- CoIn2TiO6 (R3): PBEsol+DMFT largest long-lived d-shell local moment in the paramagnetic state 2.846 μ_B, largest instantaneous d-shell moment m_inst 2.875 μ_B
- D019 Fe3Ge (P63/mmc, no. 194), -2.4% biaxial strain in the (0001) plane: PBEsol+DMFT largest long-lived d-shell local moment in the paramagnetic state 1.223 μ_B, largest instantaneous d-shell moment m_inst 2.058 μ_B, m*/m_band 3.078
- MoVTe4 (P-3m1, no. 164), +1% biaxial strain in the (0001) plane: PBEsol+DMFT largest long-lived d-shell local moment in the paramagnetic state 0.814 μ_B, largest instantaneous d-shell moment m_inst 2.022 μ_B, m*/m_band 1.782
- FeRuO4 (I41md, no. 109), on the lattice of FeSbO4: PBEsol+DMFT largest long-lived d-shell local moment in the paramagnetic state 4.307 μ_B, largest instantaneous d-shell moment m_inst 4.393 μ_B
- CrRuP (Pnma, no. 62): PBEsol+DMFT largest long-lived d-shell local moment in the paramagnetic state 3.175 μ_B, largest instantaneous d-shell moment m_inst 3.495 μ_B
- Fe7Ge (Fm-3m, no. 225): PBEsol+DMFT largest long-lived d-shell local moment in the paramagnetic state 1.645 μ_B, largest instantaneous d-shell moment m_inst 2.342 μ_B, m*/m_band 4.126
- MnAgCu2 (R-3m, no. 166), at 10 GPa: PBEsol+DMFT largest long-lived d-shell local moment in the paramagnetic state 3.576 μ_B, largest instantaneous d-shell moment m_inst 3.694 μ_B
- Fe4IrAl5 (P4/mmm, no. 123), -1.6% biaxial strain in the (001) plane: PBEsol+DMFT largest long-lived d-shell local moment in the paramagnetic state 0.566 μ_B, largest instantaneous d-shell moment m_inst 1.710 μ_B, m*/m_band 1.633